We ran RPBE ΔSCF on r2SCAN+rVV10 geometries on a surface Si atom (bonded to 4 Ni and Si, and to Sn of the adsorbate; 0.1 Å above the adsorbate-free surface's top heavy atom) beside intact adsorbed Sn(NMe2)4 on clean NiSi(010) surface (indexed in Pnma with b as the shortest axis) (coverage 0.44 per nm²) (remark: its lab check passed, but had no case like this; the thin slab distorts; the surface is metastable, as it has a lower form; at best metastable, as a reacted form is lower) and found that its EB(Si 2p3/2) (EF = 0, calibrated to one experimental line) is 99.12 eV and its binding energy offset of the silicon 2p3/2 photoemission peak from the substrate's own peak is -0.56 eV.